Simulation summary

When Zr<sub>6</sub>AlGa<sub>2</sub>N<sub>3</sub> [C2/m, no. 12] is calculated with LDA (VWN) (remark: doubtful: it includes the strain energy of another functional's geometry), the Zr<sub>2</sub>GaN–Zr<sub>2</sub>AlN mixing energy (R-3m endmembers as reference) is 3.440 meV per atom.